First-principles data

a vacuum-separated ZrO2 (100) slab containing 2 cation planes and constructed from the cubic structure (space group Fm-3m) (clean surface, symmetry-constrained) was studied in HSE06 on r²SCAN+rVV10 geometries (remark: not checked against measurements; keeps its phase only while its symmetry is held; the k-mesh can miss a band edge), where its ionisation potential averaged over the two faces equals 8.02 eV, its electron affinity averaged over both surfaces equals 5.65 eV and its theoretical electronic band gap (counting any surface states) equals 2.36 eV.
Within one-shot HSE06 on r²SCAN+rVV10 orbitals and geometries, a free-standing (100) film of 6 cation layers cut from antipolar orthorhombic (Pbca) HfO2 (indexed on a 10.0 × 5.2 × 5.0 Å cell, with 1 NH3 taken up on each face per 26 Å² cell) (remark: this method missed its lab check; sensitive to the arrangement of H; the k-mesh can miss a band edge) is found to have an ionisation energy I from bulk Ev (mean of top and bottom faces) of 6.59 eV.
Within r²SCAN+rVV10, a vacuum-separated Hf0.5Zr0.5O2 (100) slab containing 6 cation planes and constructed from the tetragonal structure (space group P42/nmc) (pristine surface, alternating planes of hafnium and zirconium, indexed using lattice parameters 3.6, 3.6 and 5.2 Å) (remark: not checked against measurements; the film left that phase as it relaxed, and what it became depends on the search; the k-mesh can miss a band edge) is found to have an ionisation potential averaged over the two faces of 6.01 eV, an electron affinity averaged over both surfaces of 1.97 eV and a theoretical electronic band gap (counting any surface states) of 4.04 eV.
Within r²SCAN+rVV10, an unsupported (001) thin film of brookite-phase TiO2 with 6 cation layers (indexed in a 9.2 × 5.4 × 5.1 Å basis, double-sided H2O adsorption, 1 per side per 50 Å² cell) (remark: not checked against measurements; sensitive to the arrangement of H; the k-mesh can miss a band edge) is found to have an ionisation potential averaged over the two faces of 7.62 eV, an electron affinity averaged over both surfaces of 4.84 eV and a theoretical electronic band gap (counting any surface states) of 2.77 eV.